When SnGe5Si2 (Cmm2, No. 35) (+1.5% biaxial strain in the (001) plane) is calculated with vdW-DF2, the density of states within about 0.2 eV of the Fermi level is 0.067 states/eV per atom, the energy relative to the unstrained cell is 2.854 meV/atom and the mean in-plane stress, positive in tension is 1.250 GPa.

When SrAuZn2Sn (I4mm, No. 107) is calculated with MGGAC, the density of states within about 0.2 eV of the Fermi level is 0.322 states/eV per atom.

When SnGe (Imm2, No. 44) is calculated with optB88-vdW, the density of states within about 0.2 eV of the Fermi level is 0.038 states/eV per atom.

When MgLuAu2Zn2 (P-3m1, No. 164) is calculated with revTPSS, the density of states within about 0.2 eV of the Fermi level is 0.409 states/eV per atom.

When ZrAgAu4 (F-43m, No. 216) (on the lattice of ZrAgCu4) is calculated with r2SCAN, the density of states within about 0.2 eV of the Fermi level is 0.352 states/eV per atom.

We ran vdW-DF-cx on ZnSi (R-3m, No. 166) and found that its density of states within about 0.2 eV of the Fermi level is 0.372 states/eV per atom.

We ran HSE06 on Zr3MoC2N2 (P-6m2, No. 187) and found that its density of states within about 0.2 eV of the Fermi level is 0.167 states/eV per atom.

When ZrAuHg4 (P6/mmm) is calculated with r2SCAN+SOC, the density of states within about 0.2 eV of the Fermi level is 0.467 states/eV per atom.

We ran TM on Al3BN2P2 (P3m1) and found that its density of states within about 0.2 eV of the Fermi level is 0.067 states/eV per atom.

When RhCuTe4 (P2/m, No. 10) (at 2 GPa) is calculated with BLYP, the density of states within about 0.2 eV of the Fermi level is 0.402 states/eV per atom.

When BaZn2AlGe (Imm2, No. 44) is calculated with vdW-DF-C09, the density of states within about 0.2 eV of the Fermi level is 0.283 states/eV per atom.

When Mn2GeSe4 (Cmmm, No. 65) (on the lattice of Mn2SnSe4) is calculated with optB86b-vdW+SOC, the density of states within about 0.2 eV of the Fermi level is 0.381 states/eV per atom, the largest spin moment on one atom is 4.063 μB and the largest orbital moment on one atom, in size is 0.025 μB.